Q: What does r2SCAN meta-GGA give for Gd2Ta2O7Cl2 (space group C2/m)?
A: The separation of the two highest valence bands in the VBM spin channel is 0.00 eV.

Task: estimate the r2SCAN+U+rVV10 result for RbCaFe2Br8 (space group P-1).
Answer: separation of the two highest valence bands in the VBM spin channel 0.03 eV

Q: What does r2SCAN meta-GGA give for Cm(BF4)3 (space group P6_3/m)?
A: The separation of the two highest valence bands in the VBM spin channel is 0.00 eV and the energy distance to the opposite-spin VBM is 0.96 eV.

Task: estimate the r2SCAN+U+rVV10 result for KFeBr3 (space group Pnma).
Answer: separation of the two highest valence bands in the VBM spin channel 0.03 eV

Q: What does r2SCAN meta-GGA give for Cd2MnS3 (space group Cm)?
A: The separation of the two highest valence bands in the VBM spin channel is 0.01 eV.

Task: estimate the r2SCAN+rVV10 result for Na2CeYSe4 (space group P2/m).
Answer: separation of the two highest valence bands in the VBM spin channel 1.53 eV and energy distance to the opposite-spin VBM 1.55 eV

Task: estimate the r2SCAN+rVV10 result for RbMgPuTe3 (space group P2_1/m).
Answer: separation of the two highest valence bands in the VBM spin channel 0.33 eV

Task: estimate the r2SCAN+rVV10 result for TlAg2SrCl8 (space group P2/m).
Answer: separation of the two highest valence bands in the VBM spin channel 0.07 eV

Q: What does r2SCAN+U+rVV10 give for Fr2WOCl5 (space group I4mm)?
A: The separation of the two highest valence bands in the VBM spin channel is 0.77 eV.

Q: What does r2SCAN+U+rVV10 give for Rb3MnBr5 (space group I4/mcm)?
A: The separation of the two highest valence bands in the VBM spin channel is 0.00 eV.

Task: estimate the r2SCAN+rVV10 result for CuAl2Br8 (space group C2/m).
Answer: separation of the two highest valence bands in the VBM spin channel 0.00 eV

Task: estimate the r2SCAN+rVV10 result for Tl2AgNp3S8 (space group Cm).
Answer: separation of the two highest valence bands in the VBM spin channel 0.03 eV

Q: What does r2SCAN meta-GGA give for AuCr2HS4 (space group P-6m2)?
A: The separation of the two highest valence bands in the VBM spin channel is 0.00 eV.

Task: estimate the r2SCAN+rVV10 result for uranium oxytribromide (space group C2/m).
Answer: separation of the two highest valence bands in the VBM spin channel 0.56 eV

Task: estimate the r2SCAN+U result for maricite NaNiPO4 (space group Pnma).
Answer: separation of the two highest valence bands in the VBM spin channel 0.00 eV

Task: estimate the r2SCAN meta-GGA result for Sr2CuF6 (space group I4/mmm).
Answer: separation of the two highest valence bands in the VBM spin channel 0.93 eV

Q: What does r2SCAN+rVV10 give for Rb2NaNpSe4 (space group P2/m)?
A: The separation of the two highest valence bands in the VBM spin channel is 0.04 eV.

Task: estimate the r2SCAN+U result for Ba2MnTaO6 (space group I4/mmm).
Answer: separation of the two highest valence bands in the VBM spin channel 0.98 eV

Q: What does r2SCAN+U give for LaMnGeO5 (space group P-1)?
A: The separation of the two highest valence bands in the VBM spin channel is 0.12 eV.

Q: What does r2SCAN+U give for Sr5Cr3F19 (space group P1)?
A: The separation of the two highest valence bands in the VBM spin channel is 0.00 eV and the energy distance to the opposite-spin VBM is 1.78 eV.

Task: estimate the r2SCAN+rVV10 result for Cs2CoRhS4 (space group Fddd).
Answer: separation of the two highest valence bands in the VBM spin channel 0.00 eV

Task: estimate the r2SCAN+U result for Ni3PaO6 (space group R3).
Answer: separation of the two highest valence bands in the VBM spin channel 0.29 eV

Task: estimate the r2SCAN+U result for Na2BaUF8 (space group P1).
Answer: separation of the two highest valence bands in the VBM spin channel 0.07 eV

Task: estimate the r2SCAN+U result for CaCoPoO5 (space group C2/c).
Answer: separation of the two highest valence bands in the VBM spin channel 0.00 eV

Q: What does r2SCAN+U give for Ag2CuMnO4 (space group P2/m)?
A: The separation of the two highest valence bands in the VBM spin channel is 0.32 eV.

Task: estimate the r2SCAN meta-GGA result for Eu2RuH6 (space group Fm-3m).
Answer: separation of the two highest valence bands in the VBM spin channel 0.00 eV and energy distance to the opposite-spin VBM 2.38 eV

Task: estimate the r2SCAN+U result for KMnW2O8 (space group C2/m).
Answer: separation of the two highest valence bands in the VBM spin channel 0.68 eV

Task: estimate the r2SCAN+U+rVV10 result for NaMnICl2 (space group P2_1/m).
Answer: separation of the two highest valence bands in the VBM spin channel 0.17 eV

Q: What does r2SCAN meta-GGA give for HgRh(SO4)2 (space group P-1)?
A: The separation of the two highest valence bands in the VBM spin channel is 0.52 eV.

Task: estimate the r2SCAN+rVV10 result for potassium hexachlorotechnetate (space group Fm-3m).
Answer: separation of the two highest valence bands in the VBM spin channel 0.17 eV

Task: estimate the r2SCAN+U result for Li4CoFe3(PO4)4 (space group Pm).
Answer: separation of the two highest valence bands in the VBM spin channel 0.04 eV and energy distance to the opposite-spin VBM 0.06 eV

Task: estimate the r2SCAN meta-GGA result for Rb2F3 (space group Cmc2_1).
Answer: separation of the two highest valence bands in the VBM spin channel 0.00 eV and energy distance to the opposite-spin VBM 0.23 eV